We ran PBE on InN2Y (R-3m, no. 166) and found that its harmonic average of the effective mass of holes over crystal directions is 0.618 m₀.
We ran PBEsol on Al2O6PbTi (P4/mmm, no. 123) (with the lattice vectors of PbAl2HfO6) (remark: doubtful) and found that its harmonic average of the effective mass of holes over crystal directions is 2.102 m₀.
When Al2LaLuO6 (I-42m, no. 121) (+2% isotropic strain within the (001) plane) is calculated with mBJ (remark: doubtful), the harmonic average of the effective mass of holes over crystal directions is 3.008 m₀.
When TiSiO4 (titanium orthosilicate) (P-6m2, no. 187) is calculated with r2SCAN+D3(BJ) (remark: doubtful), the harmonic average of the effective mass of holes over crystal directions is 1.694 m₀.
We ran PBE on In2Ga3P5 (R3m) and found that its harmonic average of the effective mass of holes over crystal directions is 0.213 m₀.
When Li2TaNbO6 (C2) is calculated with LDA (remark: doubtful), the harmonic average of the effective mass of holes over crystal directions is 1.406 m₀.
We ran AM05 on BrGeI2K (P4/mmm, no. 123) (remark: doubtful: the gap is so narrow that the bands may be inverted) and found that its harmonic average of the effective mass of holes over crystal directions is 0.026 m₀.
We ran PBEsol on columbite titanium dioxide (+1% [010] uniaxial strain) and found that its harmonic average of the effective mass of holes over crystal directions is 1.088 m₀, its strain energy E_s is 0.585 meV per atom and its uniaxial stress (tension positive) is 2.055 GPa. Experimentally, unstrained TiO2 (anatase, I41/amd) has a hole mass of 0.8 m_e (298 K).